DFT results

With r2SCAN, we obtain for the O(N)-V(Si) complex in Si₂N₂O (#36) (charge -3, atom: N with 2 Si at 1.61 to 1.62 Å, 1.9 Å from the defect) a ground-state q_Bader(N) of -2.22 e and a defect-induced change in the Bader charge on nitrogen of 0.09 e.
With r2SCAN, we obtain for 3C-SiC (F-43m) with N on 3.12% of the C sites (1.5×10²¹ cm⁻³) (periodic array of neutral dopants, at the undoped r2SCAN lattice, no spin-orbit coupling) (remark: not checked against measurements) an ε_F − ε_c for rigid undoped-host bands at matched electron concentration of 0.643 eV and a DOS at the Fermi level in the rigid-band approximation (undoped host, same electron density) of 4e+21 per eV per cm³.
Calculations on CH₃NCH₂* + O* → CH₃NCH* + OH* on Mo(111) with harmonic transition-state theory on rev-vdW-DF2 (remark: this method missed its lab check on barriers) yield a log10 k_fwd (s⁻¹ per site, unit coverages) at 200 °C of 3.4, a log10 k_fwd (s⁻¹ per site, unit coverages) at 300 °C of 5.1, a log10 k_fwd (s⁻¹ per site, unit coverages) at 400 °C of 6.3 and a log10 of the reverse reaction rate per site in s⁻¹ at unit coverages and 300 °C of 8.2.
Calculations on the gas-phase reaction PCl2(NHMe) → PCl2 + NHMe with CCSD(T)//PBE0-D3(BJ) (remark: not checked against measurements) yield a ΔH_diss(298 K) of the bond of 323.2 kJ/mol.